First-principles data

Calculations on S1 Te5 Zn6 in No. 156 ((101̄0) biaxial strain, ε = -3%) with r2SCAN yield a volume of 26.1 Å^3/atom.